Calculated properties

Calculations on orthorhombic HfZr$_2$N$_4$ (Imma) with r2SCAN (remark: doubtful: it includes the strain energy of another functional's geometry) yield an enthalpy of mixing ΔH$_{mix}$ from the Fd$\bar{3}$m end members Hf$_3$N$_4$ and Zr$_3$N$_4$ of -6.874 meV per atom.